Calculated properties

decomposition of surface-bound CFC(O)O to surface-bound CC(O)O and fluorine adatom on Ir(111) by rev-vdW-DF2 → C-F distance in the transition state (breaking bond) 1.97 Å, magnitude of the transition state's imaginary frequency (rigid slab) 280 cm-1, net Bader charge on the adsorbate in the transition state -1.06 e, zero-point correction to the forward barrier -0.05 eV
decomposition of surface-bound CFC(O)O to surface-bound CC(O)O and fluorine adatom on Rh(211) by rev-vdW-DF2 → C-F distance in the transition state (breaking bond) 1.86 Å, magnitude of the transition state's imaginary frequency (rigid slab) 331 cm-1, net Bader charge on the adsorbate in the transition state -1.11 e, zero-point correction to the forward barrier -0.06 eV
decomposition of surface-bound CF3C(O)CC(O)CF2O to surface-bound CF3C(O)CC(O)CFO and fluorine adatom on Cu(111) by rev-vdW-DF2 → C-F distance in the transition state (breaking bond) 1.66 Å, magnitude of the transition state's imaginary frequency (rigid slab) 124 cm-1, net Bader charge on the adsorbate in the transition state -1.81 e, zero-point correction to the forward barrier -0.04 eV
the reaction CF2C(O)O* → CFC(O)O* + F* on Ru(0001) by rev-vdW-DF2 → C-F distance in the transition state (breaking bond) 1.92 Å, magnitude of the transition state's imaginary frequency (rigid slab) 291 cm-1, net Bader charge on the adsorbate in the transition state -1.21 e, zero-point correction to the forward barrier -0.05 eV
the reaction CF* → C* + F* on W(110) by rev-vdW-DF2 → C-F distance in the transition state (breaking bond) 1.67 Å, magnitude of the transition state's imaginary frequency (rigid slab) 281 cm-1, net Bader charge on the adsorbate in the transition state -1.42 e, zero-point correction to the forward barrier -0.04 eV